Computed values

| Crystal | Space group | System | Theory | Remark | Result |
|---|---|---|---|---|---|
| orthorhombic Au3In5Sb (0 1 0) | Imm2 | 7.0 Å slab | WC | - | DOS near EF (about ±0.2 eV) 0.436 states/eV per atom |
| tetragonal BaIrGe (1 0 0) | P4/nmm | 8.4 Å slab | HISS+SOC | doubtful | DOS near EF (about ±0.2 eV) 0.353 states/eV per atom |
| tetragonal MgScZr | P4/nmm | - | r2SCAN | - | DOS near EF (about ±0.2 eV) 0.802 states/eV per atom |
| tetragonal MgHfSb | P4/nmm | - | HSE06 | - | DOS near EF (about ±0.2 eV) 0.206 states/eV per atom |
| tetragonal HfCuSi2 (1 0 0) | P4/nmm | 9.1 Å slab | LDA | - | DOS near EF (about ±0.2 eV) 0.513 states/eV per atom |
| tetragonal Ag3Al5 (1 1 0) | P4/mmm | 6.1 Å slab | PBEsol | doubtful | DOS near EF (about ±0.2 eV) 0.337 states/eV per atom |
| orthorhombic Mo3GeSi5 (0 1 0) | Imm2 | 4.8 Å slab | PBEsol | - | DOS near EF (about ±0.2 eV) 0.892 states/eV per atom |
| trigonal BaY2S3 (10-10) | P-3m1 | 13.8 Å slab | r2SCAN | - | DOS near EF (about ±0.2 eV) 0.427 states/eV per atom |
| TiNb | P4/nmm | - | MGGAC | - | DOS near EF (about ±0.2 eV) 1.518 states/eV per atom; Fermi-surface average of vF 3.510 10⁵ m/s |
| orthorhombic CaZnSn (0 0 1) | Pnma | 11.9 Å slab | r2SCAN | - | DOS near EF (about ±0.2 eV) 0.243 states/eV per atom |
| tetragonal TaPt (1 1 0) | P4/mmm | 5.9 Å slab | HSE06 | - | DOS near EF (about ±0.2 eV) 0.631 states/eV per atom |
| tetragonal CrNiN2 | I-42d | - | PBEsol | doubtful | DOS near EF (about ±0.2 eV) 0.517 states/eV per atom; spin polarisation near the Fermi level 34.58 %; maximum local spin moment 0.672 μB |
| ZrTi2V2N5 | I4/mmm | - | vdW-DF-cx | - | DOS near EF (about ±0.2 eV) 0.570 states/eV per atom |
| K2NaZnF6 | - | (110) film, about 9 Å thick, with Cl for the outermost F | HSE06 | - | DOS near EF (about ±0.2 eV) 0.097 states/eV per atom |
| cubic Cu3Sn | Pm-3m | - | r2SCAN | - | DOS near EF (about ±0.2 eV) 0.264 states/eV per atom; Fermi-surface average of vF 11.41 10⁵ m/s |
| LuAg4 | I4/m | (100) surface, 9.9 Å film | HSE06 | - | DOS near EF (about ±0.2 eV) 0.385 states/eV per atom |